Simulation summary

HISS run on AuSn [Cmcm] (remark: doubtful: it includes the strain energy of another functional's geometry) finished: relative total energy (P63/mmc phase taken as zero) = 72.63 meV/atom
PET-MAD-S 1.6 (machine-learned potential) run on Cd3WN4 [I-42m, #121] finished: G_VRH = 39.64 GPa, Young's modulus E in the Hill approximation = 107.2 GPa, C11 = 159.7 GPa, C12 = 103.2 GPa, C13 = 102.5 GPa, C33 = 154.2 GPa
SOGGA run on SnSiGe2 [Fmm2, #42], (010) biaxial strain, ε = +1.5% finished: cell volume per atom = 26.2 A^3/atom
DFT-LDA run on Cs2PoBrCl5 [I4mm], +1% biaxial strain in the (100) plane finished: cell volume per atom = 30.7 A^3/atom